Simulation summary

We ran transition-state theory on HSE06-D3(BJ)//r2SCAN+rVV10 on the reaction Ge-H* + MoO2Cl2 → Ge-Cl* + MoHO2Cl on Si0.5Ge0.5(100)-(2×1) with the dangling bond of each dimer atom saturated by one H (lateral cell area 1.22 nm², under 10 Pa of gas) (remark: not checked against measurements; one random arrangement of the alloy) and found that its log10(k_des/s⁻¹) of the gaseous product at 250 °C is 11.9.